Computed values

ZnIn2SnP4 (I-4); HSE06 with spin-orbit coupling where it matters, over all directions; me*: 0.11 m_e
Hg3SbI2Cl (Pm); HSE06 with spin-orbit coupling where it matters; me*: 0.18 m_e
CuIn2AsTe2 (Cm), carriers: electrons; HSE06 with spin-orbit coupling where it matters, over all directions; me*: 0.06 m_e
defect chalcopyrite zinc gallium selenide (I-4); HSE06 with spin-orbit coupling where it matters, over all directions; me*: 0.18 m_e
RbAlS3 (Cc); r2SCAN, without spin-orbit coupling, over all directions; me*: 2.29 m_e
ZrSnF6 (P2/c); r2SCAN+rVV10, without spin-orbit coupling, over all directions; me*: 1.48 m_e
Ag2AlBS4 (I-4); r2SCAN, without spin-orbit coupling, over all directions; me*: 0.27 m_e
Ag2ZnGeS4 (Pc), carriers: electrons; HSE06 with spin-orbit coupling where it matters, over all directions; me*: 0.22 m_e